DFT results

Formula; Symmetry; Functional; Calculated least direct gap [eV]; Calculated band gap with spin-orbit coupling [eV]
GeB2O4; R-3; DFT-HSE06; 5.09; 4.40